CH3CHOH on EtCp-precovered Rh(111) (1.9 EtCp/nm²), periodic surface cell of 1.57 square nanometres | RPBE//rev-vdW-DF2 (remark: the same calculation in rev-vdW-DF2 missed its lab check on clean surfaces; the clean surface's cell may differ in width) | adsorption energy relative to that on the clean surface (positive = destabilized): -0.10 eV
adsorbed CH3O on Ir(111) (cyclopentadienyl precoverage 1.9 nm⁻²), periodic surface cell of 1.61 square nanometres | rev-vdW-DF2 (remark: this method missed its lab check on clean surfaces; the layer has a lower arrangement that the search missed; the clean surface's cell may differ in width) | adsorption energy relative to that on the clean surface (positive = destabilized): -0.04 eV
AlH3(N(CH3)3) on the Cl-covered Mo(110) surface (8.0 Cl nm⁻²), periodic surface cell of 1.12 square nanometres | rev-vdW-DF2 (remark: this method missed its lab check on clean surfaces; the layer rearranges into a higher form than its reference, and a lower one may exist; it may split as it lands; an adsorbed state may be short-lived) | adsorption energy relative to that on the clean surface (positive = destabilized): 1.76 eV
HCOO on ruthenium(0001) with a Me-amd precoverage of 3.1 per nm², 1.59 nm² cell, Me-amd: N,N'-dimethylacetamidinate | rev-vdW-DF2 (remark: this method missed its lab check on clean surfaces; the clean surface's cell may differ in width) | adsorption energy relative to that on the clean surface (positive = destabilized): 0.29 eV
Si2H6 adsorbed on Co/Si-terminated CoSi(100) precovered with 13.7 Si per nm², 1.17 nm² cell | rev-vdW-DF2 (remark: this method missed its lab check on clean surfaces; an adsorbed state may be short-lived; it may split as it lands; it binds differently on the clean surface) | adsorption energy relative to that on the clean surface (positive = destabilized): 1.85 eV
Al(N(CH3)2)3 adsorbed on Al-terminated θ-CuAl2(001) precovered with 8.2 Cl per nm², periodic surface cell of 1.83 square nanometres | r2SCAN+rVV10//rev-vdW-DF2 (remark: the same calculation in rev-vdW-DF2 missed its lab check on clean surfaces; the surface itself rearranges; it binds differently on the clean surface) | adsorption energy relative to that on the clean surface (positive = destabilized): 2.21 eV
Ti(CH3)Cl3 adsorbed on the H-precovered Si-terminated C54-TiSi2(111) surface (17.6 H/nm²), periodic surface cell of 1.36 square nanometres | optB88-vdW//rev-vdW-DF2 (remark: the same calculation in rev-vdW-DF2 missed its lab check on clean surfaces; the surface itself rearranges; the layer rearranges into a higher form than its reference, and a lower one may exist; it may split as it lands; an adsorbed state may be short-lived; the layer has a lower arrangement that the search missed; the search may have missed a lower arrangement of the layer; may include a further rebuilding of the surface) | adsorption energy relative to that on the clean surface (positive = destabilized): 0.52 eV